Task: estimate the B2GP-PLYP-D3(BJ)//ωB97X-D3(BJ) result for the gas-phase dissociative electron attachment e⁻ + GeMeF2 → GeF2⁻ + CH3 (remark: not checked against measurements).
Answer: thermodynamic energy threshold E_thr at 0 K 0.26 eV

Task: estimate the rev-vdW-DF2//r2SCAN+rVV10 result for the reaction SiHCl(g) + H* → SiH2Cl* (insertion in a surface bond) at a surface Si atom on hydrogen-passivated silicon (111) surface (1.15 nm² supercell) (remark: not checked against measurements).
Answer: reaction barrier with respect to the adsorbed initial state 0.04 eV, ΔE‡ relative to separated reactants -0.64 eV and ΔE‡_rev 1.67 eV

Q: What does HSE06 on r2SCAN geometries give for an O atom (of a hydroxyl; neighbours In at 2.27 Å (which has 6 O), In at 2.33 Å (6 O); H at 0.978 Å; 0.98 Å from the defect) at interstitial H (charge +1; as a hydroxyl; nearest metals In at 2.6 Å, In at 2.8 Å, In at 2.9 Å, In at 3.2 Å and In at 3.3 Å) in In2O3 in the amorphous phase (remark: such values missed their lab check; a learned potential made the glass)?
A: The ¹⁷O quadrupolar coupling constant C_Q is -5.79 MHz and the electric field gradient asymmetry parameter is 0.50.

Q: What does ωB97X-D3(BJ) give for gaseous SiF(NH2)2⁺ (singlet, cation of: diamidofluorosilicon)?
A: The Si–F interatomic distance is 1.549 angstrom, the Si–N distance (center to ligand) is 1.633 angstrom, the angle between the Si–F and Si–N bonds is 117 degrees and the bond angle ∠(N–Si–N) is 126 degrees.

Q: What does LC-ωPBE-D3(BJ)/SMD//B3LYP-D4 give for the aqueous cleavage of the Si-O bond of Si(CH3)2-O in the ring Si(CH3)2O(SiH2O)2 (a cluster model of a low-k organosilicate) by F⁻ (3 further explicit waters, etchant at 1 mol/L, associative path) (remark: this method missed its lab check)?
A: The maximum Gibbs energy rise from the reactants or any minimum to a later transition state at 25 °C is 74.7 kJ/mol and the lg(k/s⁻¹) per bond from Eyring theory at 25 °C and c(etchant) = 1 mol/L is -0.3.

Task: estimate the r2SCAN+rVV10 result for GeH4 adsorbed on hydroxylated monoclinic HfO2(-111), with 2.3 terminal OH, 2.3 bridging OH and 2.3 H2O per nm² (coverage 0.76 per nm², intact).
Answer: shortest bond length between an H atom of the adsorbate and an Hf atom of the surface 2.46 angstrom and largest Δr(Ge–H) upon adsorption 0.021 angstrom

Task: estimate the harmonic transition-state theory on r2SCAN+rVV10//rev-vdW-DF2 result for the reaction Rh(cod)(Cp)* → Rh(cyclo[CCHCHCHCH])(cod)* + H* on Rh(111) precovered with 5.1 O per nm² (1.57 nm² cell, cod: 1,5-cyclooctadiene) (remark: the same calculation in rev-vdW-DF2 missed its lab check on clean surfaces' barriers; the barrier may be too high, as the path starts above the reactants' lowest state; the slab's lower magnetic state isn't used; may be too fast, as any rise to the separated fragments isn't counted).
Answer: 200 °C forward rate constant, log10(k/s⁻¹) 7.6, 300 °C forward rate constant, log10(k/s⁻¹) 8.6 and 400 °C forward rate constant, log10(k/s⁻¹) 9.2

Q: What does DFT (r2SCAN) give for a Zn atom (bonded to 4 O; 3.60 Å from the defect) at interstitial H (charge -1; as a hydroxyl; nearest metals Ga at 2.4 Å, Zn at 2.5 Å, Ga at 2.5 Å, Zn at 2.7 Å and Zn at 2.8 Å) in amorphous InGaZnO4 (cooled at 3 K/ps) (remark: not checked against measurements; a learned potential made the glass; it may ionize in a larger cell; metals trap two of the electrons, and in HSE06 such forms are almost never as stable as charge +1; includes a lasting rearrangement of the glass; without the cell's charged background, about 0.2 eV higher per unit of positive charge; with the core hole its sign may differ)?
A: The ΔE_B(Zn 1s, initial state) with respect to the pristine-film Zn average is -0.26 eV and the Zn 1s binding energy shift in the initial-state approximation, relative to the same atom without the defect is -0.03 eV.

Q: What does HSE06 on r2SCAN geometries give for an O atom (bonded to 3 In; 2.52 Å from the defect) at an O vacancy holding one H (charge -1; as H on metal; the missing O was bonded to 3 In and 1 Ga; nearest metals Ga at 1.4 Å, In at 2.0 Å, In at 2.5 Å, In at 3.6 Å and Ga at 3.9 Å) in amorphous multicomponent oxide with In, Ga and Zn cations in a mole ratio of 3:1:1 (remark: such values missed their lab check; a learned potential made the glass; metals trap two of the electrons, and in HSE06 such forms are almost never as stable as charge +1)?
A: The ¹⁷O quadrupolar coupling constant C_Q is 4.94 MHz.

Task: estimate the r2SCAN on r2SCAN+rVV10 geometries result for a surface Si atom (bonded to 2 O and C, and to O of the adsorbate; 1.8 Å below the adsorbate-free surface's top heavy atom) beside reacted acetic acid (turned into C3H7O2 (with CH3 from the slab, on Si)) on am-SiO2 with a surface concentration of 4.1 Si-CH3 moieties per nm² (coverage 0.69 × 10¹⁴ cm⁻²) (remark: one small patch, and a learned potential made the glass; other products may be lower).
Answer: ground-state Bader charge of Si 3.12 e and net Bader charge of the core-ionized silicon atom, core-hole charge included 3.02 e

Task: estimate the r2SCAN+rVV10 result for the reaction Ru(PhEt)(Et-chd) → Ru(PhEt)* + Et-chd* (Ru(PhEt)(Et-chd) = (1-ethyl-1,4-cyclohexadiene)(ethylbenzene)ruthenium) at a full inhibitor layer of acetic acid (bound by AcOH → C2H3O2* + ½ H2; 5.6 per nm²), less one molecule per cell, on bare TiN(100) surface (1.78 nm² supercell) (remark: not checked against measurements).
Answer: ΔE_rxn (separated reactants → adsorbed products) -0.96 eV

Task: estimate the LC-ωPBE-D3(BJ)/SMD//B3LYP-D4 result for the wet-etch step in which HCl in water breaks the Ta-O bond of the Ta2O5 cluster model TaO(OH)2-OTaO(OH)2 (3 additional explicit water molecules, 1 M pre-associated etchant, alternative to the lowest pathway found, incoming group binds to the metal first) (remark: this method missed its lab check; rough, as a constrained structure stands in for a saddle; the metal has fewer neighbors than in many solids, so may react far more easily than its film; the metal may hold too few waters; ωB97M-V's barriers on metals are below measured ones; forms with a further bridge, which can be much lower, were left out).
Answer: maximum Gibbs energy rise from the reactants or any minimum to a later transition state at 25 °C 41.9 kJ/mol